PBE predicts that monoclinic ordered Hf0.6Ti0.4N (C2/m) has an average volume per atom of 11 Å3/atom.